Zr3CN2 [No. 139]; PBEsol; electronic DOS in a window of about ±0.4 eV centered on the Fermi energy: 0.260 states/eV per atom
HfZrSe2Te2 [P2/m], I substituting for Te, 1 in 8; LDA; electronic DOS in a window of about ±0.4 eV centered on the Fermi energy: 0.305 states/eV per atom
Li2CuO2 (dilithium cuprate) [No. 71], neutral V(O) center, cell size N_atoms = 25; PBEsol (remark: doubtful); electronic DOS in a window of about ±0.4 eV centered on the Fermi energy: 0.304 states/eV per atom
WC-type niobium(III) nitride [No. 187], C(N) center, sublattice concentration 1/18; PBE (remark: doubtful); electronic DOS in a window of about ±0.4 eV centered on the Fermi energy: 0.186 states/eV per atom
IrCu2 [P-3m1], under -1.5% of biaxial strain in the (0001) plane ({111} on the underlying cubic axes); vdW-DF2; electronic DOS in a window of about ±0.4 eV centered on the Fermi energy: 0.646 states/eV per atom
Cr2AlB2 [Cmmm], under +1% of biaxial strain in the (100) plane (on the ordered crystal's own axes); PBE; electronic DOS in a window of about ±0.4 eV centered on the Fermi energy: 0.512 states/eV per atom
TaSi2C3 [P3m1]; PBEsol; electronic DOS in a window of about ±0.4 eV centered on the Fermi energy: 0.211 states/eV per atom
TiWTe3Se, nanosheet; LDA; electronic DOS in a window of about ±0.4 eV centered on the Fermi energy: 0.651 states/eV per atom